Calculated properties

Formula, Symmetry, Functional, Energy gap from the r2SCAN meta-GGA with spin-orbit interaction [eV], experiment
Sr4SiAs4, I-42m, r2SCAN with spin-orbit coupling, 0.95, -
SrZnSnSe4, I222, r2SCAN with spin-orbit coupling, 1.89, SrZnSnSe4 (orthorhombic): band gap = 1.82 eV
BaGaSiH, P3m1, r2SCAN with spin-orbit coupling, 0.74, -
HgZn2F6, P-31m, r2SCAN with spin-orbit coupling, 2.44, -
PbCl2, Fm-3m, r2SCAN with spin-orbit coupling, 3.00, "PbCl2 (orthorhombic, Pnma): band gap = 4.88 eV (298 K)"
Zn3PoBr4, P1, r2SCAN with spin-orbit coupling, 2.33, -
HgInAlS4, I-4, r2SCAN with spin-orbit coupling, 1.95, -